Simulation summary

PBEsol gives the step along [-12-10] (that of faces tilted towards (0001)) on the (10-11) surface of Co (P63/mmc) (unreconstructed, terrace ending in a close pair of planes, one layer high, from the vicinal (30-34) surface with terraces 14.5 Å wide, lowest-energy edge termination in PBEsol, whose least coordinated atom is Co with 7 neighbours, for the Co atom with 11 neighbours within 2.92 Å) an outward displacement from the bulk site (normal to the vicinal surface) of 0.05 Å, a mean change in its bond lengths from the bulk of -0.2 %, a centre of its occupied d states (relative to the Fermi level) of -2.12 eV and an atomic magnetic moment of 1.56 μB.